Simulation summary

compound; symmetry; case; method; remark; γ_surf [J m-2]
FeNb2; I4/mmm, No. 139; (100) surface, 7.8 Å slab; PET-OMat-S (machine-learned potential); -; 2.40
Hf2MoSi2Ta; Pmc2_1, No. 26; (110) surface, 9.7 Å slab; vdW-DF-cx; doubtful: it includes the strain energy of another functional's geometry; 3.26